First-principles data

## intermetallic Ir<sub>2</sub>Pd<sub>3</sub> (Immm), (0 0 1) slab, 20.3 Å film
GGA-PBEsol results
calculated VBM–CBM gap: 0.00 eV

## niggliite (PtSn)
revPBE results
density of states within about 0.2 eV of the Fermi energy: 0.362 states/eV per atom
average Fermi velocity: 10.01 10⁵ m/s

## B<sub>12</sub>P<sub>6</sub>As<sub>3</sub>BiSb<sub>2</sub> (Pm)
PET-OMAD-S (machine-learned potential) results
G<sub>Hill</sub>: 99.04 GPa
Hill-averaged Young's modulus: 239.1 GPa
maximum phonon frequency at Γ (simulation cell): 723.3 1/cm
enthalpy of mixing ΔH<sub>mix</sub> from the Pmm2 end members B<sub>4</sub>P<sub>2</sub>AsSb and B<sub>4</sub>P<sub>2</sub>AsBi: 0.351 meV per atom
polycrystalline Poisson's ratio ν (Hill average): 0.207
longitudinal wave velocity of the polycrystalline aggregate: 7.275 km s⁻¹

## barium manganese phosphide BaMn<sub>2</sub>P<sub>2</sub> (I4/mmm), (1 0 1) slab, 10.8 Å film
vdW-DF-C09 results
work function: 3.70 eV

## CaAgAs (P-62m)
PBE+D3(BJ) results
calculated VBM–CBM gap: 0.00 eV

## tantalum monoboride, (001) film, about 8 Å thick, with W for the outermost Ta
BLYP results
work function: 3.91 eV

## ordered K<sub>0.5</sub>Na<sub>0.5</sub>Al<sub>0.5</sub>Ga<sub>0.5</sub>Te<sub>2</sub> (I222)
PET-OMAD-S+D3(BJ) (machine-learned potential) results
bulk elastic modulus: 28 GPa

## SiGeC2 (P-4m2), (100) surface, 7.9 Å film, hydrogen-capped
HSE06@PBE results
E<sub>vac</sub> − E<sub>CBM</sub>: 2.26 eV

## magnesium zinc oxide MgZn<sub>5</sub>O<sub>6</sub> (C2)
HSE06@PBE results
calculated VBM–CBM gap: 2.86 eV

## marcasite iron ditelluride (Pnnm)
GGA-PBE results
remark: doubtful: the gap is so narrow that the bands may be crossed or inverted
calculated minimum direct band gap: 0.626 eV

## rock-salt indium mononitride
LDA results
remark: doubtful: the average over energy may be far from the value at the Fermi level itself, and can even change the other way
density of states within about 0.4 eV of the Fermi energy: 0.191 states/eV per atom

## MoGeSi (Pmn21), neutral Ge vacancy (8-fold site), 24-atom cell, from the pure elements
SevenNet-l3i5 (machine-learned potential) results
E<sub>f</sub>: 1.39 eV